DFT results

a-GaZnO (Ga:Zn = 1:5), O atom (bonded to 4 Zn; 2.98 Å from the defect) at an O vacancy holding one H (charge +1; as H on metal; the missing O was bonded to 4 Zn; nearest metals Zn at 1.8 Å, Zn at 1.9 Å, Zn at 1.9 Å, Zn at 2.7 Å and Ga at 3.8 Å); HSE06 on r2SCAN geometries (remark: such values missed their lab check; a learned potential made the glass); C_Q(¹⁷O) -2.09 MHz
amorphous InGaZnO4 cooled from the melt at 3 K/ps, O atom (of a hydroxyl; neighbours Zn at 2.01 Å (which has 4 O), Zn at 2.03 Å (4 O), In at 2.19 Å (6 O); H at 1.004 Å; 1.0 Å from the defect) at interstitial H (charge +1; as a hydroxyl; nearest metals Zn at 2.4 Å, Zn at 2.4 Å, In at 2.6 Å, Zn at 2.7 Å and In at 2.9 Å); HSE06 on r2SCAN geometries (remark: such values missed their lab check; a learned potential made the glass); C_Q(¹⁷O) -4.15 MHz; asymmetry parameter η of the electric field gradient tensor 0.55
a-Ga2O3, O atom (bonded to 3 Ga at 1.86 to 1.92 Å), defect-free, quenched sample 1; r2SCAN with semicore states (remark: such values missed their lab check; a learned potential made the glass); C_Q(¹⁷O) 4.84 MHz
amorphous In-Ga-Zn-O (In:Ga:Zn = 1:1:4), O atom (bonded to 1 In, 1 Ga and 1 Zn at 1.84 to 2.13 Å), defect-free, quenched sample 4; DFT (r2SCAN) (remark: such values missed their lab check; a learned potential made the glass); C_Q(¹⁷O) 5.22 MHz; asymmetry parameter η of the electric field gradient tensor 0.46
a-InGaO (In:Ga = 1:1), O atom (bonded to 1 In and 2 Ga; 3.62 Å from the defect) at an O vacancy holding one H (charge +1; as H on metal; the missing O was bonded to 1 In and 2 Ga; nearest metals Ga at 1.8 Å, In at 2.0 Å, Ga at 2.7 Å, Ga at 3.0 Å and In at 3.2 Å); HSE06 on r2SCAN geometries (remark: such values missed their lab check; a learned potential made the glass); C_Q(¹⁷O) 5.44 MHz
amorphous In-Ga-Zn-O (In:Ga:Zn = 10:1:1), O atom (bonded to 3 In; 2.51 Å from the defect) (the higher in coupling of 2 such) at an O vacancy holding two H (charge 0; as two H on metals; the missing O was bonded to 3 In; nearest metals In at 1.7 Å, In at 2.3 Å, In at 2.3 Å, In at 3.1 Å and In at 3.6 Å); LAK on r2SCAN geometries (remark: such values missed their lab check; a learned potential made the glass); C_Q(¹⁷O) 4.37 MHz
amorphous In-Ga-Zn-O (In:Ga:Zn = 3:1:1), O atom (bonded to 2 In and 1 Ga; 2.86 Å from the defect) at an O vacancy holding one H (charge +1; as H on metal; the missing O was bonded to 3 In and 1 Ga; nearest metals Ga at 1.7 Å, In at 2.3 Å, In at 2.6 Å, In at 2.7 Å and In at 3.3 Å); DFT (r2SCAN) (remark: such values missed their lab check; a learned potential made the glass); C_Q(¹⁷O) 6.70 MHz; asymmetry parameter η of the electric field gradient tensor 0.52
amorphous In-Ga-Zn-O (In:Ga:Zn = 4:1:1), O atom (bonded to 2 In and 1 Zn; 3.89 Å from the defect) at interstitial H (charge -1; as a hydroxyl; nearest metals In at 2.4 Å, Zn at 2.6 Å, In at 2.8 Å, In at 2.8 Å and In at 3.1 Å); HSE06 on r2SCAN geometries (remark: such values missed their lab check; a learned potential made the glass; metals trap two of the electrons, and in HSE06 such forms are almost never as stable as charge +1; includes a lasting rearrangement of the glass); C_Q(¹⁷O) 4.61 MHz
amorphous In-Ga-Zn-O (In:Ga:Zn = 1:1:2), O atom (bonded to 1 Ga and 2 Zn; 3.13 Å from the defect) at interstitial H (charge -1; as a hydroxyl; nearest metals Zn at 2.6 Å, Zn at 2.6 Å, Ga at 2.6 Å, Ga at 2.6 Å and In at 2.9 Å); LAK on r2SCAN geometries (remark: such values missed their lab check; a learned potential made the glass; metals trap two of the electrons, and in HSE06 such forms are almost never as stable as charge +1; includes a lasting rearrangement of the glass); C_Q(¹⁷O) 4.58 MHz
a-InGaO (In:Ga = 3:1), O atom (bonded to 4 In at 2.15 to 2.24 Å), defect-free, quenched sample 4; DFT (r2SCAN) (remark: such values missed their lab check; a learned potential made the glass); C_Q(¹⁷O) 1.86 MHz; asymmetry parameter η of the electric field gradient tensor 0.23